Computed values

| Compound | System | Method | Remark | Result |
|---|---|---|---|---|
| ferroelectric Pca2_1 Hf$_{0.5}$Zr$_{0.5}$O$_{2}$(001) film sandwiched between Mo(110) electrodes under short-circuit conditions | thickness 8 cation layers, ordered alloy, bcc-Mo strained to the film's in-plane lattice, single domain, abrupt interfaces, cubic fluorite as the polarization reference, top interface enriched by 1/6 O per outermost cation, polarization pointing down | TASK on r²SCAN+rVV10 geometries | not checked against measurements | internal electric field along the film normal (positive along the polarization) 0.5 MV/cm |
| amorphous WO3 with 4.1 OH per nm² (a model of tungsten's native oxide) | reaction OH* + AcOH → OAc* + H2O (AcOH = acetic acid), 1.46 nm² cell | ωB97M-V//r²SCAN+rVV10 | not checked against measurements; one patch of a glass that a learned potential made | E(separated products) − E(separated reactants) -0.18 eV |
| CH$_{3}$N(CH$_{2}$)CH$_{2}$ adsorbed on the Pt (111) facet | - | optB88-vdW//rev-vdW-DF2 | the same calculation in rev-vdW-DF2 missed its lab check | formation energy relative to CH$_{4}$(g), NH$_{3}$(g) and H$_{2}$(g) 1.83 eV |
| diamond cubic Si | Fe$_{\mathrm{i}}$-H$_{\mathrm{i}}$ complex, charge 0, spin 3/2, about Cs symmetry, nucleus: Si with 4 Si at 2.36 to 2.39 Å, 2.94 Å from the atom with the most spin | HSE | - | net spin within the atom's Voronoi cell -0.007 electrons; PAW-sphere s spin population of the atom 0.003 electrons; net p-electron spin within the atom's projector augmented-wave sphere -0.005 electrons; d-orbital spin population in the atom's PAW sphere 0.002 electrons |